Calculated properties

We ran DFT-r2SCAN on the In–Ti complex (InGa–TiGa) in beta-Ga2O3 (charge +1, on the Ga site with 6 O at 1.94 to 2.07 Å, atom: Ti with 6 O at 1.87 to 2.09 Å, part of the defect) and found that its Bader charge of Ti (ground state) is 2.35 e. We ran DFT-r2SCAN on a single interstitial Ti atom in a-Ti38B25N37 (initially placed in the largest voids and relaxed, averaged over sites) (remark: a learned potential made the glass) and found that its Bader charge of Ti (at the easiest hop's saddle) is 1.58 e, its Bader volume of Ti (at the easiest hop's saddle) is 9.6 Å³, its magnetic moment of Ti (at the easiest hop's saddle) is 0.1 μB and its distance from Ti to its nearest atom (at the easiest hop's saddle) is 1.98 Å. We ran r2SCAN on r2SCAN+rVV10 geometries on a surface Ti atom (bonded to 5 O, and to O of the adsorbate; 1.6 Å below the adsorbate-free surface's top heavy atom; one of 3 alike) beside intact adsorbed Hf(OMe)4 on hydroxylated anatase TiO2(001) at a terminal OH coverage of 4.7 nm⁻² (at a coverage of 0.78/nm²) (remark: the real surface's full reconstruction is left out) and found that its Bader charge of Ti (ground state) is 2.33 e, its Bader charge of Ti (with the core hole, counting its charge) is 2.11 e and its range of the initial-state Ti 2p3/2 shifts over the like atoms (highest less lowest) is 0.23 eV. When a Ti atom (in Cl3Ti; bonded to 3 Cl, and to 2 O of the surface) of the adsorbed product of the step O-H* + TiCl4 → O-TiCl3* + HCl on wurtzite ZnO(10-10) hydroxylated to 3.0 terminal and 3.0 bridging OH plus 3.0 adsorbed H2O per nm² (at a coverage of 0.75/nm²) is calculated with r2SCAN on r2SCAN+rVV10 geometries (remark: the product may have lower forms; less sure, as electrons probably drifted into a level that the hole pulls down), the Bader charge of Ti (with the core hole, counting its charge) is 1.87 e and the adsorbate's gain of Bader electrons with the core hole (which overstates the charge transfer) is 0.57. We ran DFT-r2SCAN on the Ti–O complex (Ti_Zr–O_i) in monoclinic O2Zr (P21/c, #14) (charge 0, atom: Ti with 7 O at 1.88 to 2.35 Å, part of the defect) and found that its Bader charge of Ti (ground state) is 2.30 e. We ran DFT-r2SCAN on an extra Ti atom in amorphous TiB2 (relaxed from the largest voids, mean over sites) (remark: a learned potential made the glass) and found that its Bader charge of Ti (at the easiest hop's saddle) is 1.22 e, its Bader volume of Ti (at the easiest hop's saddle) is 10.0 Å³, its magnetic moment of Ti (at the easiest hop's saddle) is 0.2 μB and its distance from Ti to its nearest atom (at the easiest hop's saddle) is 2.14 Å. We ran r2SCAN on r2SCAN+rVV10 geometries on a surface Ti atom (bonded to 8 Si, and to S of the adsorbate; level with the adsorbate-free surface's top heavy atom) beside intact adsorbed COS on clean (001)-oriented C54 TiSi2 surface (at a coverage of 0.64/nm²) (remark: the thin slab distorts; the surface is metastable, as it has a lower form; partly dissociated, with a bond stretched by over 18%) and found that its Bader charge of Ti (ground state) is 1.28 e and its Bader charge of Ti (with the core hole, counting its charge) is 0.87 e. We ran r2SCAN on r2SCAN+rVV10 geometries on a Ti atom (bonded to 4 F, and to 2 O of the surface) of intact adsorbed TiF4 on (0001)-oriented crystalline SiO2 (α-quartz) with 9.7 geminal surface hydroxyls per nm² (at a coverage of 0.70/nm²) (remark: less sure, as electrons probably drifted into a level that the hole pulls down) and found that its Bader charge of Ti (with the core hole, counting its charge) is 2.30 e and its adsorbate's gain of Bader electrons with the core hole (which overstates the charge transfer) is 0.31. When a single interstitial Ti atom in a-Al3O3N (charge state 0, averaged over the lowest-energy site in each cell) is calculated with DFT-r2SCAN (remark: a learned potential made the glass), the Bader charge of Ti is 1.29 e and the net spin moment is 2 μB. When a surface Ti atom (bonded to 5 N, and to C of the adsorbate; 0.1 Å above the adsorbate-free surface's top heavy atom; one of 2 alike) beside the adsorbed product of the step InMe2* → InMe* + Me* (earlier: InMe3 dissociates at its bond to Me) on clean (100) surface of TiN (at a coverage of 0.86/nm²) is calculated with r2SCAN on r2SCAN+rVV10 geometries (remark: the program warned about the relaxation's electronic state; the product may have lower forms), the Bader charge of Ti (ground state) is 1.94 e and the Bader charge of Ti (with the core hole, counting its charge) is 1.55 e.